Calculated properties

We ran GGA-PBEsol on PtCo5 [P-62m] (remark: without LO-TO splitting) and found that its highest zone-center phonon frequency is 278 cm⁻¹.

When V5Ru3 [P4/mmm] is calculated with GGA-PBEsol, the formation energy is -0.28 eV per atom.

We ran r²SCAN on Ni5CuGa4 [P4/mmm] and found that its lattice constant a is 2.879 Å, its lattice constant c is 14.13 Å, its density is 9.014 g/cm³, its mean distance to the nearest neighbour is 2.469 Å, its shortest distance from Ni to its first shell of neighbours is 2.435 Å and its longest distance from Ni to its first shell of neighbours is 2.891 Å.

When Li7Cu [C2/m] is calculated with MS-PBEl (remark: doubtful: it includes the strain energy of another functional's geometry), the energy relative to the Cmmm structure is 1.65 meV/atom.

We ran r²SCAN on CuPN2 [I-42d] and found that its mean electron effective mass is 0.41 electron masses.

We ran optPBE-vdW on RuRh2In3 [P4/mmm] and found that its formation energy is -0.22 eV per atom.

We ran HSE03 on LaCoZn6 [P4/mmm] (remark: not the ground state) and found that its lowest optical phonon at the zone centre (negative if imaginary) is 35.96 cm⁻¹.

When V2Pb [I4/mmm] (on the lattice of V2Sn) is calculated with HSE06, the computed band gap is 0.00 eV.

When CsZnCoH6 [P312] is calculated with LDA, the formation energy is -0.27 eV per atom.

When Mg2Sn5S5Se2 [R3m] (with the lattice vectors of Mg2Pb5S5Se2) is calculated with LDA, the density of states within about 0.4 eV of the Fermi level is 0.062 states/eV per atom.

When Co2NiAg3 [P3m1] ((0001) biaxial strain, ε = +1%) is calculated with GGA-PBEsol, the lattice constant a is 2.713 Å, the lattice constant c is 13.07 Å, the density is 9.971 g/cm³, the mean distance to the nearest neighbour is 2.593 Å, the shortest distance from Ni to its first shell of neighbours is 2.380 Å and the longest distance from Ni to its first shell of neighbours is 2.713 Å.

We ran PBEsol+U+SOC on BeMnO2 [I-42d] (remark: not the ground state) and found that its computed band gap is 1.61 eV.

We ran LDA on SnGeSe2 [Pm] and found that its hole mass (harmonic mean over directions) is 0.331 m_e.

When Y2ScAlN4 [Pmmm] is calculated with GGA-PBEsol, the computed smallest direct gap is 0.310 eV.

We ran PET-OMat-S (machine-learned potential) on Ca2Fe2Pb2C [C2/m] and found that its lowest optical phonon at the zone centre (negative if imaginary) is 59.96 cm⁻¹.

We ran GGA-PBEsol on Hf5ZrC2P2 [Amm2] ((100) biaxial strain, ε = +3%) and found that its volume is 16.3 Å³ per atom.

When Pt4S [P-421c] (at 5 GPa) is calculated with r²SCAN, the lattice constant a is 5.164 Å, the lattice constant c is 5.611 Å, the density is 18.03 g/cm³, the mean distance to the nearest neighbour is 2.332 Å, the shortest distance from S to its first shell of neighbours is 2.332 Å and the longest distance from S to its first shell of neighbours is 2.563 Å.

We ran vdW-DF2 on hexagonal epsilon-NbN (optimized at 1.5 GPa from an initial P63/mmc cell) and found that its density of states within about 0.2 eV of the Fermi level is 0.628 states/eV per atom.

When NaLuAg2Cl6 [R3] (at 6 GPa) is calculated with LDA, the mean electron effective mass is 0.38 electron masses.

We ran GGA-PBEsol on YRu2P2 [P4/nmm] and found that its formation energy is -1.01 eV per atom.

When paraelectric BaAl2O4 is calculated with MS2 (remark: doubtful), the hole mass (harmonic mean over directions) is 3.174 m_e.

We ran r²SCAN on Ag2Al2S2TeSe [P1] (P1 order with 50% unlike pairs) and found that its energy relative to the P1 order with 67% unlike pairs is 175.9 meV/atom.

When Cr2Ru3Ga [P4/mmm] is calculated with r²SCAN (remark: doubtful: it includes the strain energy of another functional's geometry), the formation energy is -0.06 eV per atom.

We ran HSE06+D3 on C14H12N2O4 [P-1] (-0.8% biaxial strain in the (001) plane) (remark: doubtful: the cell may not be fully relaxed) and found that its mean electron effective mass is 2.86 electron masses.